DFT results

We ran rev-vdW-DF2//r2SCAN+rVV10 on GaMe3 adsorbed on a free monolayer of MoSe2 (adsorbed without dissociation, 0.66/nm²) (remark: not checked against measurements) and found that its adsorption energy (negative if bound) is -0.45 eV.